DFT results

compound	space group	theory	result
RbAgS$_{4}$	P2$_{1}$2$_{1}$2$_{1}$	r2SCAN+rVV10	average partial charge on rubidium by Bader partitioning 0.84 e; average partial charge on silver by Bader partitioning 0.38 e; average partial charge on sulfur by Bader partitioning -0.30 e
Fr$_{2}$NbSCl$_{5}$	I4mm	r2SCAN+rVV10	11 component of the elastic stiffness tensor in Voigt notation 27.6 GPa; 12 component of the elastic stiffness tensor in Voigt notation 7.4 GPa; 13 component of the elastic stiffness tensor in Voigt notation 11.4 GPa; 33 component of the elastic stiffness tensor in Voigt notation 21.1 GPa; 44 component of the elastic stiffness tensor in Voigt notation 8.6 GPa; 66 component of the elastic stiffness tensor in Voigt notation 4.8 GPa
PrNi2In	Pmma	r2SCAN meta-GGA	interband part of Im ε(ω) at a photon energy of 3 eV 11; interband part of Im ε(ω) at a photon energy of 5 eV 6.3
Sr$_{6}$MgIn$_{5}$	Immm	r2SCAN meta-GGA	Drude plasma frequency 3.85 eV; root-mean-square Fermi velocity 6.26 ×10⁵ m/s; electrical resistivity times electron MFP 23.0 ×10⁻¹⁶ Ω m²; minimum plasma frequency 3.59 eV; ħω_p (max) 4.02 eV; figure of merit ρλ along the optimal transport axis 21.1 ×10⁻¹⁶ Ω m²